Computed values

| crystal | symmetry | system | method | remark | result |
|---|---|---|---|---|---|
| Be1 Mg1 Se6 Zn4 | P3m1 | - | r2SCAN | - | mean electron effective mass 0.16 electron masses |
| K2InBiCl6 | R3 | +1.12% shear strain between [11-20] and [0001] | PBEsol | - | computed smallest direct gap 2.079 eV |
| Mo2 Nb3 Pd1 | P4/mmm | - | PBEsol | without LO-TO splitting | highest zone-center phonon frequency 248 cm⁻¹ |
| ordered BCl1.5I1.5 | P-6 | - | r2SCAN+D3(BJ) | - | formation energy -0.74 eV per atom |
| C2 Nb4 Si1 Zn1 | P-6m2 | - | r2SCAN | - | resistivity at 300 K 86.7 μΩ cm |
| Cd1 S2 Se1 Zn2 | I-4m2 | - | DD-r2SCANH | - | computed smallest direct gap 2.734 eV |
| Li2 S3 Se1 Ta2 | P3m1 | - | r2SCAN | - | computed smallest direct gap 1.463 eV |
| P1 Sc4 Se3 | Pm-3m | (111) plane strained biaxially by -1% | r2SCAN | - | lowest optical phonon at the zone centre (negative if imaginary) 81.33 cm⁻¹ |
| Co1 Ge1 Sn1 | F-43m | - | r2SCAN-L | - | volume 17.3 Å³ per atom |
| K1 Li1 Se1 | P4/nmm | - | GW (G0W0 from PBEsol) | - | computed band gap 4.20 eV |
| Bi1 F1 O3 S1 | P2_1/m | - | PBEsol | - | hole mass (harmonic mean over directions) 1.061 m_e |
| 3R-TaSe2 | R3m | +4.5% shear strain between [1-100] and [11-20] | rev-vdW-DF2 | without LO-TO splitting | highest zone-center phonon frequency 246 cm⁻¹ |
| C4 Hf1 Mo2 Ta1 | Cmmm | - | LDA | - | density of states within about 0.2 eV of the Fermi level 0.429 states/eV per atom |
| Al1 Au1 Sc1 Zn1 | F-43m | - | HSE06 | - | lowest optical phonon at the zone centre (negative if imaginary) 104.0 cm⁻¹ |
| In1 Sc7 | Fm-3m | - | AM05 | - | volume 23.3 Å³ per atom |
| gallium orthovanadate (GaVO4) | Cmcm | - | HSE06 | - | computed smallest direct gap 4.844 eV |
| Sc3OsRuAu | I4/mmm | - | r2SCAN | - | computed band gap 0.00 eV |
| calcium chloride iodide (CaICl) | C2/m | - | r2SCAN+D3(BJ) | - | mean distance from I to its 3 nearest neighbours 3.123 Å; mean distance from Cl to its 3 nearest neighbours 2.750 Å |
| Al3 Ba1 Ga1 O8 Sr1 | P3 | - | DSH | - | computed band gap 7.72 eV |
| Al1 In1 Zn1 | P4/nmm | - | rev-vdW-DF2 | doubtful | density of states within about 0.4 eV of the Fermi level 0.335 states/eV per atom |
| CsCl-type nickel monoaluminide | - | uniaxially strained by -1% along [110] | r2SCAN | - | lowest optical phonon at the zone centre (negative if imaginary) 305.4 cm⁻¹ |
| Hf2 Se6 Ti1 | R-3 | (0001) plane strained biaxially by +3% | r2SCAN+D3(BJ) | - | energy relative to the unstrained cell 18.86 meV/atom; mean in-plane stress, positive in tension 3.968 GPa |
| Cd4 S1 Te4 Zn1 | R3m | - | HISS | - | computed band gap 1.52 eV |
| Ge6 S1 Se1 Te4 | P3m1 | (0001) plane strained biaxially by -3% | rVV10 | - | lowest optical phonon at the zone centre (negative if imaginary) 28.84 cm⁻¹ |